Computed values

F on O's site next to N on O's site in HfO2 (Pca21) (in its lowest form at each charge) was studied in DD-r2SCAN (remark: the supercell may bias an open shell's anisotropy; not checked against measurements), where its gradient of formation energy against tensile biaxial strain, (001) plane, charge +1, p-type limit (E$_F$ at VBM) equals -35 meV/% and its strain derivative of the defect formation energy under uniaxial tension along [100], charge state +1, Fermi level at the VBM equals -27 meV/%.

An O atom (bonded to 2 Ga and 1 Zn at 1.81 to 2.07 Å) in amorphous InGaZnO4 of low density (4.75 g/cm³) (defect-free, quenched sample 4) was studied in HSE06 on r2SCAN geometries (remark: such values missed their lab check; a learned potential made the glass), where its C_Q (e²qQ/h) of ¹⁷O equals 4.33 MHz.

Within RPBE//rev-vdW-DF2, the reaction Al(acac)* → Al* + acac* on Al/Ni-terminated NiAl(110) (acac: acetylacetonate) (remark: this method puts whole depositions too far uphill) is found to have an energy change of the surface reaction, each species adsorbed on its own of 1.85 eV.

Within r2SCAN+rVV10, the reaction RuCpEt(CO)2 → Ru(C5H5)Et(CO)* + CO (RuCpEt(CO)2 = dicarbonyl(cyclopentadienyl)(ethyl)ruthenium) on hydroxylated ($\bar{1}$11) surface of monoclinic ZrO$_2$, with 4.5 bridging OH groups per nm² (supercell area of 1.33 nm²) (remark: this method missed its lab check on barriers) is found to have an activation energy E$_a$ referenced to the adsorbed state of 1.98 eV and a transition-state energy referenced to the reactants at infinite separation of 1.02 eV.